Simulation summary

compound & system & method & remark & result \\
\hline
amorphous 1:4:1 indium-gallium-zinc oxide & Ga atom (bonded to 4 O at 1.78 to 1.86 Å), quenched structure 7, no defects & LAK on r2SCAN geometries & such values missed their lab check; a learned potential made the glass & ⁷¹Ga quadrupole coupling constant (C_Q) 20.7 MHz \\
amorphous In-Zn-O with In:Zn = 5:1 & In atom (neighbours O at 2.12, 2.13, 2.14, 2.15, 2.18 and 2.29 Å; nearest metal Zn at 3.09 Å), quenched structure 4, no defects & LAK ΔSCF on r2SCAN geometries & not checked against measurements; a learned potential made the glass & In 3d XPS binding energy shift vs. the mean over In atoms in the defect-free film -0.45 eV \\